Simulation summary

* Sn5Ca3GeP6 (No. 8): HSE06 hybrid DFT calculated band gap 0.00 eV
* Hf15Te10Br2 (Cm), close pair: r2SCAN+rVV10 (remark: doubtful: it includes the strain energy of another functional's geometry) interaction energy of the pair (negative for attraction) 0.036 eV